Computed values

PtAuTeO6 (C2/c, no. 15) by hybrid DFT (HSE06) -> calculated energy gap 1.75 eV